Calculated properties

With DD-RSH-CAM, we obtain for a nitrogen interstitial defect in zinc-blende aluminium antimonide a distance from the N atom to its nearest neighbour, Al (charge +1) of 1.81 Å, a distance from the N atom to its nearest neighbour, Al (charge 0) of 1.80 Å, a distance from the N atom to its nearest neighbour, Al (charge -1) of 1.77 Å and a distance from the N atom to its nearest neighbour, Al (charge -3) of 1.90 Å.